Calculated properties

Q: What does MACE-MPA-0 (machine-learned potential) give for a neutral cesium vacancy in Cs₂TeI₄ (space group I4/mmm, no. 139) (relative to the pure elements, supercell of 28 atoms)?
A: The formation energy is 2.93 eV.

Q: What does PET-OMAD-S (machine-learned potential) give for Zn₃SSeTe (space group Imm2, no. 44)?
A: The lowest optical phonon at the zone centre (negative if imaginary) is 52.84 cm⁻¹.

Q: What does hybrid DFT (HSE06) give for a neutral Rh-on-Se antisite in NaRhSe2 (space group R-3m) (28-atom cell)?
A: The computed gap between filled and empty levels is 1.547 eV, the net spin moment of the cell is 1 μB and the largest spin moment on one atom is 0.917 μB.

Q: What does r2SCAN+D3(BJ) give for the neutral tin self-interstitial in Sn₂Ge₂SSe₇ (space group P3m1, no. 156) (relative to the pure elements, supercell of 36 atoms)?
A: The formation energy is 0.53 eV.

Q: What does HSE12s give for a molybdenum atom occupying a titanium lattice site in TiNbSi₂As₂ (space group P4mm, no. 99) (1 of 4 replaced)?
A: The density of states within about 0.4 eV of the Fermi level is 0.220 states/eV per atom.

Q: What does PBE0+SOC give for BeZn₂Te₃ (space group P3m1, no. 156)?
A: The computed band gap is 3.00 eV.

Task: estimate the DFT (LDA) result for Sb substituting for In in YInO3 (space group P63cm) (1 in 6) (remark: doubtful: it includes the strain energy of another functional's geometry).
Answer: substitution energy 2.09 eV

Q: What does DFT (r2SCAN) give for the (110) Ta₂NbRu surface (space group Fm3̄m, no. 225) (6.8 Å thick film)?
A: The work function is 4.57 eV.

Task: estimate the optB88-vdW result for the (010) Ti₅WGe₂Si₂ surface (space group Cmmm, no. 65) (6.5 Å thick film).
Answer: density of states within about 0.2 eV of the Fermi level 0.812 states/eV per atom

Task: estimate the HSE03 result for CeAgSi₂ (space group Cmcm, no. 63).
Answer: density of states within about 0.2 eV of the Fermi level 0.204 states/eV per atom, spin polarisation near the Fermi level -0.81 % and largest spin moment on one atom 0.949 μB

Q: What does DFT-PBEsol give for the neutral nickel self-interstitial in Co₅NiSe₈ (space group I4̄m2, no. 119) (supercell of 28 atoms)?
A: The density of states within about 0.4 eV of the Fermi level is 0.544 states/eV per atom.

Q: What does DFT-PBEsol give for Ba₉In₄ (space group I4/m, no. 87)?
A: The formation energy is -0.32 eV/atom.

Q: What does hybrid DFT (HSE06) give for the (100) SrTe₂ surface (space group I4/mcm, no. 140) (6.9 Å thick film)?
A: The surface energy is 0.36 J/m2.

Q: What does PET-MAD-S 1.6 (machine-learned potential) give for the (112̄0) InAlPSb surface (space group P3m1, no. 156) (6.4 Å thick film)?
A: The surface energy is 0.59 J/m2.

Q: What does DFT-PBEsol give for the (100) BeZn₃S₄ surface (space group I4̄2m, no. 121) (7.8 Å thick film)?
A: The electron affinity is 5.14 eV.

Task: estimate the PBEsol0 result for NaAl₂TaO₆ (space group R3̄, no. 148).
Answer: computed band gap 6.88 eV

Task: estimate the WC result for the (100) Pd₄Au₃Al surface (space group I4/mmm, no. 139) (6.1 Å thick film).
Answer: work function 5.06 eV

Task: estimate the MVS result for the (112̄0) Hf₄GaAsN₂ surface (space group P6̄m2, no. 187) (8.2 Å thick film).
Answer: work function 3.46 eV

Q: What does DFT-PBEsol give for Ca2Pd6As3 (space group P-62m)?
A: The bulk modulus is 112 GPa.

Q: What does DFT-PBEsol give for a zinc atom occupying a silver lattice site (site 4 of 5) in Ag₅CuAl₄ (space group Pm, no. 6) (1 of 20 replaced)?
A: The density of states within about 0.4 eV of the Fermi level is 0.257 states/eV per atom.

Q: What does hybrid DFT (HSE06) give for Lu substituting for La in BaLa2MnS5 (space group I4/mcm) (1 in 8) (remark: not the ground state)?
A: The computed widest gap near the Fermi level is 1.710 eV, the computed gap between filled and empty levels is 1.710 eV, the net spin moment of the cell is 20 μB and the largest spin moment on one atom is 4.194 μB.

Q: What does DFT (r2SCAN) give for Li substituting for Au in Hf3Ir2Au3 (space group P-62m) (1 in 9)?
A: The lattice constant a is 7.287 Å, the lattice constant c is 3.163 Å, the mean distance from the doped site to its 12 nearest neighbours is 3.040 Å and the change in volume per atom is -0.029 %.

Task: estimate the hybrid DFT (HSE06) result for ScHf3Pt2 (space group Pmc21) (remark: doubtful: it includes the strain energy of another functional's geometry).
Answer: formation energy -0.99 eV/atom

Task: estimate the DFT-PBEsol result for Y3ScC2Se2 (space group P3m1).
Answer: formation energy -1.21 eV/atom

Q: What does DFT-PBEsol give for a neutral oxygen vacancy (4-fold site) in manganese pyrovanadate (space group P1̄, no. 2) (supercell of 66 atoms)?
A: The net spin moment of the cell is 62 μB and the largest spin moment on one atom is 3.957 μB.

Q: What does MACE-MPA-0 (machine-learned potential) give for Ti3NbCo2 (space group P4/mmm)?
A: The elastic constant C44 is 48.55 GPa, the Poisson's ratio (Hill average) is 0.415, the longitudinal speed of sound in a polycrystal is 5.373 km/s, the transverse speed of sound in a polycrystal is 2.045 km/s and the elastic Debye temperature is 282.2 K.

Q: What does hybrid DFT (HSE06) give for a neutral iron vacancy in Ba₃ScFe₂O₉ (space group P3̄m1, no. 164) (relative to the pure elements, supercell of 30 atoms) (remark: doubtful: it includes the strain energy of another functional's geometry)?
A: The formation energy is 8.63 eV.

Task: estimate the DFT (r2SCAN) result for Li₂CdSiTe₃Se (space group Cm, no. 8).
Answer: formation energy -0.71 eV/atom

Task: estimate the DFT (LDA) result for the (110) surface of Ca2Pd6Sb (space group C2/m) (9.7 Å film).
Answer: work function 3.16 eV

Q: What does DFT (r2SCAN) give for LaAgZn₂ (space group Pnma, no. 62)?
A: The volume is 20.8 Å³/atom.

Task: estimate the hybrid DFT (HSE06) result for the (112̄0) Sc₄PtCu₂Al surface (space group R3̄m, no. 166) (4.6 Å thick film) (remark: doubtful: it includes the strain energy of another functional's geometry).
Answer: surface energy 1.35 J/m2

Q: What does Stillinger-Weber (force field) give for HgZn2S2Te (space group Imm2)?
A: The volume is 24.2 Å³/atom.